First-principles data

| compound | case | functional | remark | result |
|---|---|---|---|---|
| amorphous InGaZnO4 of low density (5.53 g/cm³) | H atom (neighbours Ga at 1.65 Å (which has 3 O), Zn at 1.75 Å (3 O); nearest O at 2.69 and 2.75 Å; H at 2.27 Å) at an O vacancy holding two H (charge +1; as two H on metals; the missing O was bonded to 2 In, 1 Ga and 1 Zn; nearest metals Ga at 1.7 Å, Zn at 2.0 Å, In at 2.6 Å, In at 2.9 Å and Ga at 3.1 Å) | DFT (r2SCAN) | a learned potential made the glass; the structure isn't a minimum in HSE06; this form is never the stable one in HSE06 | A$_{iso}$(¹H) 40.2 MHz; smallest-magnitude principal value of the ¹H hyperfine tensor 35.6 MHz; A$_{mid}$(¹H) (hyperfine principal value of intermediate magnitude) 36.7 MHz; largest-magnitude eigenvalue of the ¹H hyperfine matrix 48.2 MHz |
| amorphous GaZnO_x (Ga/Zn = 5/1) | H atom (neighbours Ga at 1.62 Å (which has 3 O), Zn at 1.79 Å (3 O); nearest O at 2.58 and 2.61 Å) at an O vacancy holding one H (charge 0; as H on metal; the missing O was bonded to 2 Ga and 1 Zn; nearest metals Ga at 1.8 Å, Ga at 2.0 Å, Zn at 2.4 Å, Ga at 3.1 Å and Ga at 3.1 Å) | LAK on r2SCAN geometries | not checked against measurements; a learned potential made the glass; this form is never the stable one in HSE06 | A$_{iso}$(¹H) 6.9 MHz; smallest-magnitude principal value of the ¹H hyperfine tensor 4.7 MHz; A$_{mid}$(¹H) (hyperfine principal value of intermediate magnitude) 5.6 MHz; largest-magnitude eigenvalue of the ¹H hyperfine matrix 10.5 MHz |
| amorphous In-Ga-Zn-O (In:Ga:Zn = 1:3:2) | H atom (neighbours Zn at 1.66 Å (which has 3 O), Ga at 1.69 Å (3 O); nearest O at 2.58 and 2.79 Å) at an O vacancy holding one H (charge 0; as H on metal; the missing O was bonded to 2 Ga and 1 Zn; nearest metals Ga at 1.7 Å, Ga at 1.8 Å, Zn at 2.0 Å, Ga at 3.5 Å and Zn at 3.6 Å) | LAK on r2SCAN geometries | not checked against measurements; a learned potential made the glass; this form is never the stable one in HSE06 | A$_{iso}$(¹H) 204 MHz; smallest-magnitude principal value of the ¹H hyperfine tensor 201 MHz; A$_{mid}$(¹H) (hyperfine principal value of intermediate magnitude) 203 MHz; largest-magnitude eigenvalue of the ¹H hyperfine matrix 208 MHz |
| amorphous InGaO_x (In/Ga = 1/5) | H atom (neighbours Ga at 2.06 Å (which has 4 O); nearest O at 2.21 and 2.46 Å; H at 2.20 Å) with the most spin in its sphere at an O vacancy holding two H (charge +1; as two H on metals; the missing O was bonded to 1 In and 3 Ga; nearest metals Ga at 2.1 Å, Ga at 2.3 Å, In at 2.3 Å, Ga at 2.9 Å and In at 3.6 Å) | LAK on r2SCAN geometries | a learned potential made the glass; the structure isn't a minimum in HSE06; this form is never the stable one in HSE06 | A$_{iso}$(¹H) 1201 MHz; smallest-magnitude principal value of the ¹H hyperfine tensor 1193 MHz; A$_{mid}$(¹H) (hyperfine principal value of intermediate magnitude) 1199 MHz; largest-magnitude eigenvalue of the ¹H hyperfine matrix 1210 MHz |
| amorphous InZnO_x (In/Zn = 1/5) | H atom (neighbours Zn at 1.64 Å (which has 4 O), Zn at 1.78 Å (3 O); nearest O at 2.18 and 2.37 Å) with the most spin in its sphere at interstitial H (charge 0; as H on metal; nearest metals Zn at 1.6 Å, Zn at 1.8 Å, In at 2.7 Å, Zn at 2.9 Å and Zn at 2.9 Å) | DFT (r2SCAN) | a learned potential made the glass; the structure isn't a minimum in HSE06; this form is never the stable one in HSE06 | A$_{iso}$(¹H) 647 MHz; smallest-magnitude principal value of the ¹H hyperfine tensor 644 MHz; A$_{mid}$(¹H) (hyperfine principal value of intermediate magnitude) 647 MHz; largest-magnitude eigenvalue of the ¹H hyperfine matrix 648 MHz |
| amorphous In-Ga-Zn-O (In:Ga:Zn = 1:4:1) | H atom (nearest O at 0.995 and 2.49 Å; its O has Zn at 1.89 Å (which has 4 O), Ga at 2.03 Å (5 O), Ga at 2.29 Å (5 O)) at interstitial H (charge 0; as a hydroxyl; nearest metals Ga at 2.1 Å, Ga at 2.4 Å, Zn at 2.4 Å, Ga at 2.6 Å and Ga at 3.3 Å) | HSE06 on r2SCAN geometries | not checked against measurements; a learned potential made the glass; it may ionize in a larger cell; this form is never the stable one in HSE06 | A$_{iso}$(¹H) -13.6 MHz; smallest-magnitude principal value of the ¹H hyperfine tensor 37.0 MHz; A$_{mid}$(¹H) (hyperfine principal value of intermediate magnitude) -38.8 MHz; largest-magnitude eigenvalue of the ¹H hyperfine matrix -39.1 MHz |
| amorphous In-Zn oxide (In:Zn = 1:3) | H that isn't a hydroxyl's at interstitial H (charge 0; with a neutral H atom or a hole on O) | HSE06 on r2SCAN geometries | a learned potential made the glass; such forms are almost never the stable ones; some sites aren't minima in HSE06; most sites ionize in HSE06 | average isotropic ¹H hyperfine coupling constant over 11 sites 857 MHz; ¹H isotropic hyperfine coupling a$_{iso}$ (lowest of 11 sites) 427 MHz; maximum isotropic hfc constant for ¹H (11 sites) 1116 MHz; 1σ(A$_{iso}$) for ¹H over 11 sites 170 MHz |
| amorphous GaZnO_x (Ga/Zn = 1/1) | H atom (neighbours Ga at 1.61 Å (which has 3 O), Zn at 1.68 Å (3 O); nearest O at 2.57 and 2.73 Å) at an O vacancy holding one H (charge 0; as H on metal; the missing O was bonded to 2 Ga and 1 Zn; nearest metals Ga at 1.6 Å, Ga at 2.0 Å, Zn at 2.2 Å, Ga at 3.3 Å and Ga at 3.5 Å) | DFT (r2SCAN) | not checked against measurements; a learned potential made the glass; it may ionize in a larger cell; this form is never the stable one in HSE06 | A$_{iso}$(¹H) 82.7 MHz; smallest-magnitude principal value of the ¹H hyperfine tensor 75.9 MHz; A$_{mid}$(¹H) (hyperfine principal value of intermediate magnitude) 76.7 MHz; largest-magnitude eigenvalue of the ¹H hyperfine matrix 95.6 MHz |
| amorphous In-Ga-Zn oxide (In:Ga:Zn = 1:3:6) | H atom (neighbours Zn at 1.71 Å (which has 4 O), Zn at 1.72 Å (4 O); nearest O at 2.43 and 2.46 Å) with the most spin in its sphere at interstitial H (charge 0; as H on metal; nearest metals Zn at 1.7 Å, Zn at 1.7 Å, Ga at 2.5 Å, Zn at 2.9 Å and In at 3.4 Å) | LAK on r2SCAN geometries | a learned potential made the glass; the structure isn't a minimum in HSE06; this form is never the stable one in HSE06 | A$_{iso}$(¹H) 719 MHz; smallest-magnitude principal value of the ¹H hyperfine tensor 717 MHz; A$_{mid}$(¹H) (hyperfine principal value of intermediate magnitude) 719 MHz; largest-magnitude eigenvalue of the ¹H hyperfine matrix 721 MHz |
| amorphous InZnO_x (In/Zn = 2/1) | H atom (neighbours Zn at 1.70 Å (which has 4 O), Zn at 1.82 Å (4 O), In at 2.33 Å (4 O); nearest O at 2.59 and 2.76 Å) at an O vacancy holding one H (charge 0; as H on metal; the missing O was bonded to 2 In and 1 Zn; nearest metals In at 2.0 Å, In at 2.0 Å, Zn at 3.0 Å, Zn at 3.3 Å and In at 3.7 Å) | LAK on r2SCAN geometries | not checked against measurements; a learned potential made the glass; it may ionize in a larger cell; this form is never the stable one in HSE06 | A$_{iso}$(¹H) 48.4 MHz; smallest-magnitude principal value of the ¹H hyperfine tensor 45.6 MHz; A$_{mid}$(¹H) (hyperfine principal value of intermediate magnitude) 46.6 MHz; largest-magnitude eigenvalue of the ¹H hyperfine matrix 53.1 MHz |
| amorphous In-Ga-Zn-O (In:Ga:Zn = 4:1:1) | H atom (neighbours In at 2.20 Å (which has 6 O); nearest O at 2.30 and 2.39 Å) with the most spin in its sphere at interstitial H (charge 0; as H on metal; nearest metals In at 2.2 Å, In at 2.6 Å, Ga at 2.6 Å, In at 2.7 Å and In at 3.0 Å) | LAK on r2SCAN geometries | a learned potential made the glass; the structure isn't a minimum in HSE06; this form is never the stable one in HSE06 | A$_{iso}$(¹H) 1127 MHz; smallest-magnitude principal value of the ¹H hyperfine tensor 1126 MHz; A$_{mid}$(¹H) (hyperfine principal value of intermediate magnitude) 1127 MHz; largest-magnitude eigenvalue of the ¹H hyperfine matrix 1129 MHz |
| amorphous GaZnO_x (Ga/Zn = 1/5) | H atom (neighbours Zn at 1.68 Å (which has 3 O), Ga at 1.77 Å (3 O); nearest O at 2.54 and 2.74 Å) at an O vacancy holding one H (charge 0; as H on metal; the missing O was bonded to 1 Ga and 3 Zn; nearest metals Ga at 1.6 Å, Zn at 2.0 Å, Zn at 2.1 Å, Zn at 2.8 Å and Ga at 3.2 Å) | LAK on r2SCAN geometries | not checked against measurements; a learned potential made the glass; this form is never the stable one in HSE06 | A$_{iso}$(¹H) 201 MHz; smallest-magnitude principal value of the ¹H hyperfine tensor 195 MHz; A$_{mid}$(¹H) (hyperfine principal value of intermediate magnitude) 197 MHz; largest-magnitude eigenvalue of the ¹H hyperfine matrix 211 MHz |
| amorphous In-Ga-Zn oxide (In:Ga:Zn = 1:1:2) | H atom (neighbours Ga at 1.61 Å (which has 3 O), Ga at 1.79 Å (4 O); nearest O at 2.48 and 2.49 Å) at an O vacancy holding one H (charge 0; as H on metal; the missing O was bonded to 2 Ga and 1 Zn; nearest metals In at 1.9 Å, Zn at 2.2 Å, Ga at 2.7 Å, In at 3.0 Å and Ga at 3.1 Å) | DFT (r2SCAN) | not checked against measurements; a learned potential made the glass; it may ionize in a larger cell; this form is never the stable one in HSE06 | A$_{iso}$(¹H) 5.1 MHz; smallest-magnitude principal value of the ¹H hyperfine tensor 4.1 MHz; A$_{mid}$(¹H) (hyperfine principal value of intermediate magnitude) 4.2 MHz; largest-magnitude eigenvalue of the ¹H hyperfine matrix 7.0 MHz |
| amorphous In-Ga-Zn oxide (In:Ga:Zn = 2:3:1) | H that isn't a hydroxyl's at an O vacancy holding one H (charge 0; with one electron trapped on metals) | LAK on r2SCAN geometries | not checked against measurements; a learned potential made the glass; such forms are almost never the stable ones; some sites may ionize in a larger cell | average isotropic ¹H hyperfine coupling constant over 8 sites 84 MHz; ¹H isotropic hyperfine coupling a$_{iso}$ (lowest of 8 sites) 4 MHz; maximum isotropic hfc constant for ¹H (8 sites) 270 MHz; 1σ(A$_{iso}$) for ¹H over 8 sites 99 MHz |
| amorphous In-Ga-Zn oxide (In:Ga:Zn = 4:2:3) | H that isn't a hydroxyl's at interstitial H (charge 0; with a neutral H atom or a hole on O) | DFT (r2SCAN) | a learned potential made the glass; such forms are almost never the stable ones; most sites ionize in HSE06 | average isotropic ¹H hyperfine coupling constant over 4 sites 845 MHz; ¹H isotropic hyperfine coupling a$_{iso}$ (lowest of 4 sites) 595 MHz; maximum isotropic hfc constant for ¹H (4 sites) 996 MHz; 1σ(A$_{iso}$) for ¹H over 4 sites 177 MHz |
| amorphous In-Ga-Zn oxide (In:Ga:Zn = 1:2:1) | H atom (neighbours Ga at 1.62 Å (which has 3 O), In at 2.01 Å (4 O); nearest O at 2.51 and 2.69 Å) at an O vacancy holding one H (charge 0; as H on metal; the missing O was bonded to 1 In, 1 Ga and 1 Zn; nearest metals Ga at 1.8 Å, In at 2.1 Å, Zn at 2.5 Å, Ga at 2.9 Å and Zn at 3.1 Å) | DFT (r2SCAN) | not checked against measurements; a learned potential made the glass; it may ionize in a larger cell; this form is never the stable one in HSE06 | A$_{iso}$(¹H) 48.7 MHz; smallest-magnitude principal value of the ¹H hyperfine tensor 43.6 MHz; A$_{mid}$(¹H) (hyperfine principal value of intermediate magnitude) 43.8 MHz; largest-magnitude eigenvalue of the ¹H hyperfine matrix 58.6 MHz |